Compound & Symmetry & Case & Method & Remark & Result \\
\hline
isolated neutral Sn–Au atom pair & - & lowest state found, E(AB) − E(A) − E(B) & scalar-relativistic CCSD(T) & not checked against measurements & V(r = 1.5 Å) 35.70 eV; V(r = 1.6 Å) 21.84 eV; V(r = 1.8 Å) 6.918 eV; V(r = 2 Å) 0.665 eV; V(r = 2.2 Å) -1.795 eV; V(r = 2.4 Å) -2.587 eV \\
CF$_3$ on am-HfO$_2$ with a surface OH concentration of 6.7×10¹⁴ cm⁻² & - & molecularly adsorbed at 0.84 per nm² & r²SCAN+rVV10 & not checked against measurements; one small patch, and a learned potential made the glass & adsorption energy E$_{ads}$ (negative = exothermic) -0.56 eV \\
gas-phase reaction Mg(acac)2(thf) → Mg(acac)2 + THF & - & acac: acetylacetonato, thf: tetrahydrofuran & a collision-limit estimate on r²SCAN-D4//PBE0-D3(BJ) & not checked against measurements & maximum possible log10 k∞ at 200 °C, k∞ in s⁻¹ 12.4 \\
alpha-quartz SiO2 & P3221 & Br on O's site, net spin 1 μB at charge 0 and 0 μB at charge -1 & DD-r²SCAN & - & ε(0/-) − E$_v$ 7.71 eV; E$_c$ − ε(0/-) 2.87 eV \\
a single W adatom on Cu(100) with Si in a quarter of its top layer & - & - & r²SCAN+rVV10 & not checked against measurements; the adatom is metastable, as it's lower once it enters or rearranges the surface; functionals disagree on its spin; the added element's arrangement is assumed & minimum activation energy for surface diffusion by hopping 1.177 eV; E$_{exch}$, barrier for swapping with a top-layer atom 0.061 eV \\
4H-SiC & P6$_3$mc, no. 186 & As$_{\mathrm{Si}}$-O$_{\mathrm{i}}$ pair, 4H polytype, charge +1, C1 symmetry, local vibrational mode: the only one, an asymmetric C-O-Si stretch & PBEsol at r²SCAN's lattice & - & harmonic frequency ω 1290 1/cm \\
P at the coincidence interface of Rh(111) with O-terminated α-quartz SiO2(0001) & - & one solute atom per 0.81 nm², matched at 13:4 surface cells, rotated by 13.9°, SiO2 strained by -1.5% and -1.5% & DFT-r2SCAN & this method missed its lab check; an idealized interface, with no sites tried inside the SiO2; a lower, rearranged form isn't counted; the host has moments that may be an artifact; the fracture surfaces are metastable; the bare oxygen-rich face may have a lower form & Δ(2γ_int) per solute atom in the Rice-Wang model, solute on the Rh fracture surface (negative = embrittling) -0.93 eV; change in work of separation per unit area (solute on the Rh fracture surface) -0.18 J/m² \\
amorphous InGaZnO$_4$ & - & In atom (with a share of the trapped electrons; neighbours O at 2.15, 2.25, 2.29 and 2.31 Å; nearest metal Zn at 2.88 Å; 2.98 Å from the defect) at interstitial H (charge -1; as a hydroxyl; nearest metals Zn at 2.3 Å, Ga at 2.3 Å, Ga at 2.5 Å, Ga at 2.6 Å and Zn at 2.9 Å) & LAK on r²SCAN geometries & such values missed their lab check, which had only other elements; a learned potential made the glass; it may ionize in a larger cell; metals trap two of the electrons, and in HSE06 such forms are almost never as stable as charge +1 & C_Q(¹¹⁵In) -287 MHz; EFG tensor asymmetry 0.44 \\
hydroxylated α-Al2O3(0001), with 15.3 bridging OH per nm² & - & Br atom (bonded to 3 F, and to O of the surface) of intact adsorbed BrF3, coverage 0.73 per nm² & HSE06 ΔSCF on r²SCAN+rVV10 geometries & not checked against measurements; less sure, as electrons probably drifted into a level that the hole pulls down & E$_B$(Br 3d5/2) − E$_B$(Br 3d5/2 of Br bonded to 3 F in gas-phase BrF$_3$) -3.70 eV \\
wurtzite Ga0.75Sc0.25N with Y on 16.7% of the cation sites & - & stress-free, one quasi-random Ga28Sc12Y8N48 cell, uniform polarization reversal through the layered hexagonal structure & HSE06 on r²SCAN+rVV10 geometries & not checked against measurements & switching barrier E$_b$ 170.5 meV per formula unit \\
Nb(110) with a terrace F density of 0.8 per nm² & - & etch step *NbF2 + *F → NbF3(g) (the Nb is an adatom, and takes F from the terrace), 1.23 nm² surface cell & transition-state theory on RPBE//r²SCAN+rVV10 & not checked against measurements; the products lie above the transition state & lg(k/s⁻¹) for passage over the barrier at 25 °C 3.3; lg(k/s⁻¹) for passage over the barrier at 250 °C 7.6; lg(k/s⁻¹) for passage over the barrier at 600 °C 9.8 \\
hexagonal BN & - & Cu on B's site & DD-RSH-CAM & this method missed its lab check & most positive thermodynamically stable charge state 1 e; lowest charge state that is stable -2 e \\
an isolated pair of neutral Br and In atoms & - & lowest electronic state found, classical scattering by the repulsive part of the potential, by centre-of-mass energy & scalar-relativistic LDA & not checked against measurements & transport cross-section σ$_{tr}$ at E = 100 eV 4.77 Å²; transport cross-section σ$_{tr}$ at E = 300 eV 3.05 Å²; transport cross-section σ$_{tr}$ at E = 1000 eV 1.72 Å²; transport cross-section σ$_{tr}$ at E = 3000 eV 0.898 Å² \\
polar orthorhombic (Pca21) Hf0.5Zr0.5O2 with La on 12.5% of the cation sites and compensating vacancies on 3.12% of the O sites & - & stress-free, one quasi-random Hf14Zr14La4O62 cell, single domain, axis 1 the long one and 3 along the polarization as counted from fluorite & DFT-r2SCAN & not checked against measurements; functionals disagree widely & 33 component of the piezoelectric stress tensor e -0.26 C/m² \\
Ru(0001) with a quarter monolayer of atomic oxygen adsorbed at hcp hollows in a (2×2) arrangement & - & C atom (bonded to 2 H, and to 3 Ru of the surface) of intact adsorbed CH2, surface concentration Γ = 0.99 nm⁻² & r²SCAN ΔSCF on r²SCAN+rVV10 geometries & - & C 1s core-level binding energy relative to E$_F$ (calibrated against one experimental peak) 283.46 eV \\
interstitial N at the (112)[1-10] symmetric tilt grain boundary in C11b MoSi2 & - & 1.22 solute atoms per nm² & DFT-r2SCAN & - & shortest nitrogen-silicon distance 1.71 Å; Bader charge q$_B$ of the N impurity -2.34 e; additional expansion perpendicular to the boundary plane vs. the clean boundary 0.05 Å \\